Calculated properties

Au₆AgSn (space group P6̄m2, hexagonal), neutral point defect Ag_{Au} (site 2 of 2), 24-atom supercell, referenced to the pure elements
functional: GGA-PBEsol
formation enthalpy: -0.09 eV

ordered Mg₀.₈₇₅Zn₀.₁₂₅O (space group Cm, monoclinic), neutral point defect V_{O} (site 2 of 8), 32-atom supercell, referenced to the pure elements
functional: vdW-DF-cx
remark: doubtful: it includes the strain energy of another functional's geometry
formation enthalpy: 5.59 eV

KAs (space group P2₁2₁2₁, orthorhombic), neutral point defect V_{K} (5-fold site), K-rich limit, 32-atom supercell
functional: PET-OMat-S (machine-learned potential)
formation enthalpy: 0.91 eV

gallium(II) sulfide (space group C2/m, monoclinic), neutral point defect V_{S} (site 3 of 3), S-rich limit, 36-atom supercell
functional: HSE06+D3(BJ)
remark: doubtful: it includes the strain energy of another functional's geometry
formation enthalpy: 3.36 eV

Ta2Mo2Se5Te3 (space group P3m1), neutral Ta-on-Mo antisite (next to 6 Se), 36-atom cell, from the pure elements
functional: r²SCAN+rVV10
formation enthalpy: -0.76 eV

NaCaYF₆ (space group P3, trigonal), neutral point defect Fᵢ, 27-atom supercell, referenced to the pure elements
functional: GGA-PBEsol
formation enthalpy: 0.95 eV

Ta4Nb2C3 (space group P31m), neutral Nb vacancy, 27-atom cell, from the pure elements
functional: r²SCAN+SOC
remark: doubtful: it includes the strain energy of another functional's geometry
formation enthalpy: 5.05 eV

Pt₅Ni₃Si₈ (space group Pm, monoclinic), neutral point defect V_{Si} (site 7 of 8), 32-atom supercell, referenced to the pure elements
functional: optB88-vdW
remark: doubtful: it includes the strain energy of another functional's geometry
formation enthalpy: 0.89 eV